* Fe7(PO4)6 [P-1], (01-1) surface, ending in O (out of FeO) over half a plane of O, Fe (out of FeO) and PO2: r2SCAN+U tensile surface stress τ averaged over in-plane directions 3.4 N/m
* AgInGa4Te8 [C2], (100) surface, ending in Te (out of GaTe2) over GaTe (out of GaTe2) and Te, from the bulk band edges: r2SCAN+rVV10 EA 4.72 eV